formula	symmetry	system	functional	remark	result
cubic In2O3	-	Ca-for-In substitution (Ca_In), In site type: 6 × O at mean 2.18 Å, spin polarization 2 μB at q = +1 and 1 μB at q = 0	HISS	the same atoms are lower as another defect; the host also self-traps holes; from an extrapolated curve; such barriers missed their lab check, and real ones can be far lower	classical hole capture barrier at charge 0 from the configuration coordinate diagram 0.04 eV; nonradiative hole capture barrier in the Marcus approximation, charge state 0 before capture 0.05 eV
quartz (O2Si)	P3221	B-for-Si substitution neighboring a P-for-Si substitution (B_Si–P_Si), net spin moment: 1 μB for charge -1, 0 μB for charge -2, metastable defect configuration for charge -1	r2SCAN	one charge is never the lowest (negative U); the pair isn't bound at some charges; one vibration describes it poorly; such barriers missed their lab check, and real ones can be far lower	ΔE_b for electron capture, q = -1 (classical, from potential energy curves along the configuration coordinate) 0.26 eV; Marcus barrier height for electron trapping at the defect with charge -1 0.11 eV; nonradiative hole capture barrier in the Marcus approximation, charge state -2 before capture 0.52 eV